| Crystal | Space group | System | Theory | Remark | Result | experiment |
|---|---|---|---|---|---|---|
| PdTa₂O₇ | C2/c, #15 | - | r²SCAN | - | crystal density 8.39 g/cc; decomposition energy (negative if stable) 31 meV/atom; cohesive energy E_c 6.26 eV per atom | - |
| Cu₂WO₄ | P1̄, #2 | - | r²SCAN+U+rVV10 | - | total magnetic moment per atom 0.00 Bohr magnetons per atom | - |
| BeSiP₂ | Pna2₁, #33 | - | r²SCAN | - | V/N 16.7 Å^3/atom | - |
| Hf₆TiN₈ | P1̄, #2 | - | r²SCAN | - | total magnetic moment per atom 0.00 Bohr magnetons per atom | - |
| KMn2(PO4)3 | R-3c | - | r²SCAN+U | - | theoretical bandgap energy 1.46 eV | - |
| Ba₈SnO₆(001) slab | I4/mmm, #139 | - | r²SCAN | on the Ba2O side of (001), C next to Ba, H to Ba and O | DFT-r2SCAN reaction barrier for CH₄ dissociation starting from the free molecule and clean surface 0.58 eV; activation barrier E_a for CH₄(ads) dissociation calculated with the r2SCAN functional 0.67 eV; transition-state energy E_TS for dissociative adsorption of CH₄ (r²SCAN) 0.58 eV | - |
| RbK₂PrV₂O₈ | P3̄m1, #164 | - | r²SCAN | 4f moments left out | total magnetic moment per atom 0.00 Bohr magnetons per atom | - |
| Cs₂SiI₆ | Fm3̄m, #225 | - | r²SCAN | - | total magnetic moment per atom 0.00 Bohr magnetons per atom | - |
| LiReN₂ | P6₃/mmc, #194 | - | HSE | - | theoretical bandgap energy 0.82 eV | - |
| Pd₅Cu₂Ge(001) slab | Pbam, #55 | - | r²SCAN | - | surface energy per unit area 1.54 J m⁻² | - |
| Ca₃Zr₄O₄(011̄4) slab | P3̄m1, #164 | - | r²SCAN | - | surface energy per unit area 1.20 J m⁻² | - |
| TaW₈Re₄Si₂₆ | I4/m, #87 | - | r²SCAN | - | crystal density 9.98 g/cc; decomposition energy (negative if stable) 41 meV/atom; cohesive energy E_c 6.03 eV per atom; electronic density of states at the Fermi level N(E_F) 0.22 per eV per atom | - |
| alpha-Ni₂SiO₄ | - | - | r²SCAN+U+rVV10 | - | shear modulus μ 82 GPa; E 211 GPa | shear modulus = 80.7 GPa (olivine, single crystal, 298 K, Hill average of single-crystal constants, Brillouin scattering) |
| Ni₉SiTe₂ | P4̄m2, #115 | - | r²SCAN | - | E_f -0.17 eV per atom | - |
| SrSc₂Hf₂N₅(201) slab | C2/m, #12 | - | r²SCAN | - | work function φ 2.18 eV | - |
| SiTeSe | P2₁/c, #14 | selenium vacancy (V_{Se}) | the study of a defect in HSE06 (with r²SCAN+rVV10's lattice and size correction) | - | E_A − E_VBM of the defect (HSE06) 2.30 eV; energy distance from the anion vacancy's deepest charge transition level to the closer band edge with the HSE06 hybrid functional 0.19 eV | - |
| CsNb16Si4Te8Se8 | P4/m | - | r²SCAN+rVV10 | - | V/N 25.6 Å^3/atom | - |
| Ca₂AlNbO₆ | R3̄, #148 | - | r²SCAN | - | E_f -3.28 eV per atom | - |
| Sr4Pb3Cu2S8 | C2/m | - | HSE | - | theoretical bandgap energy 1.65 eV | - |
| BiGeTe3 | P-31m | - | r²SCAN+rVV10 | - | shear modulus μ 13 GPa; E 33 GPa | - |
| Y₉Rh₄Pd₂₃ | P4/mmm, #123 | - | r²SCAN | - | E_f -0.82 eV per atom | - |
| TlBO₃ | Pnma, #62 | - | HSE | - | theoretical minimum direct band gap 2.57 eV; theoretical SOC-corrected band gap 2.29 eV | - |
| Ac2ZnO4 | Pnma | - | the study of doping limits (r²SCAN, against HSE06's band edges) | - | p-type doping limit above the VBM 1.10 eV; depth of the n-type pinning level below the bottom of the conduction band 0.50 eV | - |
| Ir₁₀Be₃Ga₇(001) slab | P4mm, #99 | - | r²SCAN | - | surface energy per unit area 1.96 J m⁻² | - |
| NdFeO₃ | Pnma, #62 | neutral oxygen vacancy (V_{O}), O-rich conditions | r²SCAN+U | - | formation energy E_f 4.99 eV | - |
| Sc₁₈Co₈Ga₄GeSi | P4/mmm, #123 | - | r²SCAN | the magnetic order is undecided | maximum local magnetic moment 1.42 Bohr magnetons; μ_0M_s 0.00 T; Fermi-level spin polarization magnitude 0.00 %; E(lowest non-FM order) − E(FM) -2 meV per magnetic atom | - |
| Cd2SbBr2 | P21/c | - | r²SCAN | - | crystal density 5.18 g/cc; decomposition energy (negative if stable) 31 meV/atom; cohesive energy E_c 2.12 eV per atom | - |
| K3V2AsO8 | P1 | - | r²SCAN | - | E_f -2.25 eV per atom | - |
| RbNa₂Pd₃P₂(0001) slab | R3̄m, #166 | - | r²SCAN | on (0001), S next to Na and Rb, H to P | E_ads(dissociated H₂S, adjacent fragments, r2SCAN) -1.00 eV | - |
| BaLa2Fe2O7 | I4/mmm | - | r²SCAN+U | - | shear modulus μ 80 GPa; E 206 GPa | - |
| YAGG (Y₃Ga₃Al₂O₁₂) | - | neutral oxygen vacancy (V_{O}) | r²SCAN | - | net moment change per monovacancy (ΔM_vac) 0.00 Bohr magnetons | - |
| MnFe₄Si₃ | Cmcm, #63 | - | r²SCAN | - | E_f -0.30 eV per atom | - |